With DFT-r2SCAN, we obtain for Hg2Al3GaSe4 (space group Cm) an atomic volume of 28.0 Å³/atom. Calculations on IrRhZnGa (space group F-43m, no. 216) (-1.5% biaxial strain parallel to (110)) with DFT-HSE06 yield an atomic volume of 13.2 Å³/atom. With LAK, we obtain for Pb2CaAsBr2Cl (space group P4/mmm, no. 123) an atomic volume of 32.9 Å³/atom. With DFT-HSE06, we obtain for CsTlCaBrI3 (space group Imm2, no. 44) a density of 4.278 g/cm3, an avg. NN distance r_NN of 3.167 Å, an a-axis length of 5.639 Å, a cell length b of 6.126 Å, a length of lattice vector c of 18.83 Å and an average distance from the Tl site to its 9 nearest neighbors of 4.028 Å. With PET-OMat-S (machine-learned potential), we obtain for Al4P2AsSb (space group P3m1) a lowest q = 0 optical phonon frequency ν_opt (minus sign if imaginary) of 50.95 1/cm. As measured, unstrained CaO (Fm-3m) has a refractive index of 1.838 (free lime in clinker). As measured, unstrained CaO (rock salt, Fm-3m) has an electronic permittivity of 3.4. Calculations on calcium oxide (CaO) (uniaxially strained by +1.6% along [110], zero transverse strain) with DFT (LDA) yield a lowest q = 0 optical phonon frequency ν_opt (minus sign if imaginary) of 270.3 1/cm, a mean electronic dielectric constant ε_∞ of 3.870 and a directionally averaged long-wavelength refractive index of 1.967. Calculations on Ca2ScSe3 (space group C2/m, no. 12) with DFT-r2SCAN yield an a-axis length of 7.041 Å, a cell length b of 12.25 Å, a length of lattice vector c of 4.044 Å, a density of 4.210 g/cm3, an avg. NN distance r_NN of 2.835 Å and a mean bond length at the Sc site for 6-fold coordination of 2.817 Å. Calculations on Ag5Sn (space group R32, no. 155) with PET-OMAD-S (machine-learned potential) yield an atomic volume of 17.5 Å³/atom. With PET-OMAD-S (machine-learned potential), we obtain for BeZnPb2As4 (space group I-42m, no. 121) (remark: without LO-TO splitting) a highest-frequency Γ mode without LO–TO splitting of 481 1/cm. Calculations on TaCu3 (space group Pm-3m, no. 221) (lattice fixed to that of VCu3) with DFT-r2SCAN yield an avg. NN distance r_NN of 2.611 Å and an average distance from the Ta site to its 12 nearest neighbors of 2.611 Å. With DFT-PBEsol, we obtain for TlCu2InCl6 (space group R-3, no. 148) (under 4 GPa) a calculated bandgap energy of 1.60 eV. Calculations on Rb2LuGaCl6 (space group R-3) with DFT-HSE06 yield a calculated bandgap energy of 4.87 eV.